Calculated properties

B2 FeRh [Pm-3m] (-4.5% biaxial strain in the (001) plane, other dimensions held) was studied in PET-OMat-S (machine-learned potential) (remark: without LO-TO splitting), where its top optical phonon equals 255 cm⁻¹.

Within PBE, tetragonal Li$_{4}$NbO$_{4}$ [I4/m, No. 87] (biaxial ε$_{∥}$ = +1%, (001) plane) is found to have a density of states within about 0.2 eV of the Fermi level of 0.030 states/eV per atom.